DFT results

- CoAl3 intermetallic (space group Pm-3m), under uniaxial strain of +1.5% in the [111] direction: PBEsol volume 13.4 Å³ per atom
- titanium molybdenum nitride TiMoN2 (space group P-6), under uniaxial strain of +1% in the [11-20] direction: r2SCAN volume 10.6 Å³ per atom
- Sn2CSi5 (space group Cmm2), at 4 GPa: PBE+D3 volume 19.8 Å³ per atom
- AuAg2Sn3 intermetallic (space group Fmm2): PBEsol volume 21.2 Å³ per atom
- barium bismuth antimonide Ba4BiSb (space group I4mm): r2SCAN volume 44.5 Å³ per atom
- tungsten rhenium sulfide W3ReS8 (space group P-6m2), P = 0.5 GPa: PBE+D3(BJ) volume 17.1 Å³ per atom
- Ge1 O7 Si1 Y2 (space group Cm): PBEsol volume 13.5 Å³ per atom
- Ge1 O4 Si1 (space group P2_1/c): PET-OMat-S (machine-learned potential) volume 8.9 Å³ per atom